DFT results

A surface Si atom (bonded to 3 Si, and to Ga of the adsorbate; 0.2 Å below the adsorbate-free surface's top heavy atom) beside reacted GaMe3 (split into C2H6Ga (on Si) and CH3 (on Si)) on bare Si(100), with buckled dimers (p(2×2)) (coverage 0.85 per nm²) was studied in r²SCAN+rVV10 (remark: other products may be lower), where its shortest bond length Si-Si equals 2.36 Å, its longest bond length Si-Si equals 2.41 Å and its bond length Si-Ga (to the adsorbate) equals 2.38 Å.